Calculated properties

reaction C2H4* → 2 CH2* on Al-terminated D023-ZrAl3(110); RPBE//rev-vdW-DF2; activation energy from the adsorbed reactant 1.83 eV; E_a,app (from the gas-phase reactant) 1.28 eV
monoclinic hafnium dioxide (P2₁/c), point defect Te(O), charge -1, spin 1/2, on the O site with 3 Hf at a mean 2.08 Å, about C1 symmetry, nucleus: O with 4 Hf at 2.13 to 2.21 Å, 2.13 Å from the atom with the most spin; HSE06; ¹⁷O A-tensor eigenvalue of smallest magnitude 3.23 MHz; ¹⁷O A-tensor eigenvalue of intermediate magnitude 5.11 MHz; largest-magnitude principal value of the ¹⁷O hyperfine tensor -5.48 MHz; core-polarisation term of the isotropic ¹⁷O HFCC 0.87 MHz
Si-for-Hf substitution in a monoclinic HfO₂(001) stack with TaC(001) electrodes on both sides, 3.2 Å from the electrode's outer plane at interface 1, in the monoclinic HfO2, at a site bonded to 1 C + 5 O, 7.5×10¹³ per cm²; PBEsol (remark: one site in one model; the defect moves or rebonds away from this site; includes another atom's leaving its site; includes a wider rearrangement of the stack; not checked against measurements); defect formation energy (DFE) at the electrode E_F for Si and Hf(hcp) reservoirs 2.21 eV
cubic boron nitride (BN) (F4̄3m), point defect Co(B), charge -1, spin 3/2, about Td symmetry, nucleus: B with 4 N at 1.50 to 1.58 Å, 2.59 Å from the atom with the most spin, mean of 12 alike; HSE06; ¹¹B nuclear quadrupole coupling eQV_zz/h -0.62 MHz; η 0.45; spin density integrated over the atom's Voronoi cell 0.008 electrons; p contribution to the site's PAW-sphere spin magnetisation -0.001 electrons